DFT results

Compound, Space group, Case, Functional, Result
BaAg2Ge2, I4/mmm, -, r²SCAN, electronic density of states near the Fermi level (within about 0.2 eV) 0.352 states/eV per atom
TaMoSi2, R-3m, -, r²SCAN, cell length a 3.595 Å; cell length c 17.38 Å; theoretical density 8.532 g/cm3; ⟨dNN⟩ 2.515 Å
ordered Mg0.5Cd0.5Se, Amm2, (100) in-plane biaxial strain of +0.5%, r²SCAN, volume per atom 29 Å^3/atom
Mo3Ta5, P4/mmm, -, PET-OMat-S (machine-learned potential), compression modulus 212 GPa